First-principles data

Task: estimate the PBEsol+DMFT result for MoCo3 in R-3m.
Answer: maximum long-time d-shell magnetic moment in the paramagnetic phase 0.268 μB, largest instantaneous d-shell magnetic moment 1.772 μB and quasiparticle mass renormalization 1.540

Task: estimate the PET-OMat-S (machine-learned potential) result for Hg3Cd4S2Se5 in R3m.
Answer: volume per atom 23.3 Å^3/atom

Task: estimate the r2SCAN+D3(BJ) result for C7H5NO5 in P-1 (-1.5% biaxial strain in the (001) plane).
Answer: me* 3.43 m₀

Task: estimate the r2SCAN result for Th4N2Bi2SO in C222 (+1.5% biaxial strain in the (100) plane, other dimensions held).
Answer: energy difference ΔE with respect to the unstrained lattice 5.805 meV/atom and average in-plane normal stress (+ tensile, − compressive) 2.735 GPa

Q: What does LDA give for C22H18O2 in P-1 (at 2 GPa)?
A: The calculated direct gap Eg,dir is 1.863 eV.

Task: estimate the rMS-RPBEl result for Al4FeLa in Pmma (remark: doubtful: it includes the strain energy of another functional's geometry).
Answer: formation energy from the elements -0.40 eV/atom

Q: What does PET-OMAD-S+D3(BJ) (machine-learned potential) give for ZrHf2S5Se in P3m1?
A: The bulk modulus K is 48 GPa.

Q: What does SCAN+rVV10 give for In5Ga3As8 in Pm (remark: doubtful: it includes the strain energy of another functional's geometry)?
A: The formation energy from the elements is -0.29 eV/atom.